CuCrGeS₄ in No. 12, neutral germanium-on-sulfur antisite defect (next to 1 Cr, 1 Cu and 2 Ge), 28-atom supercell by PBEsol+U (remark: doubtful: the moment doesn't fit the electron count, so bands are partly filled on this k-mesh) -> total spin moment per cell 1.199 μB, largest atomic spin magnetic moment 3.391 μB
Li₄NpO₅ in No. 87, neutral native lithium interstitial, 30-atom supercell by GGA-PBEsol -> total spin moment per cell 4 μB, largest atomic spin magnetic moment 1.222 μB
ordered Ga₀.₇₅Al₀.₂₅P in No. 2, neutral gallium vacancy (site 3 of 3), 32-atom supercell by r²SCAN (remark: doubtful: the moment doesn't fit the electron count, so bands are partly filled on this k-mesh) -> total spin moment per cell 0.556 μB, largest atomic spin magnetic moment 0.100 μB
AlBP₂ in No. 31, neutral phosphorus vacancy (4-fold site), 32-atom supercell by GGA-PBEsol -> total spin moment per cell 0.926 μB, largest atomic spin magnetic moment 0.207 μB
BiSbOS₂ in No. 67, arsenic substituting for sulfur (4-fold site), sublattice concentration 1/12 by LDA (remark: doubtful) -> total spin moment per cell 0.000 μB, largest atomic spin magnetic moment 0.000 μB
cooperite (PtS), tin substituting for sulfur, sublattice concentration 1/16 by vdW-DF-cx (remark: doubtful: the moment doesn't fit the electron count, so bands are partly filled on this k-mesh) -> total spin moment per cell 1.049 μB, largest atomic spin magnetic moment 0.143 μB
RaSrBr₄ in No. 166, neutral strontium vacancy, 24-atom supercell by rSCAN -> total spin moment per cell 2 μB, largest atomic spin magnetic moment 0.162 μB
AlBr₄ in No. 2, neutral lithium in an interstitial position, 30-atom supercell by mBEEF -> total spin moment per cell 1 μB, largest atomic spin magnetic moment 0.386 μB
α-V₂O₅ in No. 59, manganese substituting for vanadium, sublattice concentration 1/8 by GGA-PBEsol -> total spin moment per cell 2 μB
ordered Rb₀.₅K₁.₅AgSb in No. 6, neutral potassium vacancy (site 3 of 3), 32-atom supercell by GGA-PBEsol (remark: doubtful: the moment doesn't fit the electron count, so bands are partly filled on this k-mesh) -> total spin moment per cell 0.579 μB, largest atomic spin magnetic moment 0.078 μB
orthorhombic Ca₃Mn₂O₇ in No. 36, rhenium substituting for manganese, sublattice concentration 1/8 by r²SCAN (remark: not the ground state; doubtful: the moment doesn't fit the electron count, so bands are partly filled on this k-mesh) -> total spin moment per cell 23.78 μB, largest atomic spin magnetic moment 2.921 μB
GeHfO₃ in No. 160, silver substituting for germanium, sublattice concentration 1/7 by GGA-PBEsol -> total spin moment per cell 0.996 μB, largest atomic spin magnetic moment 0.041 μB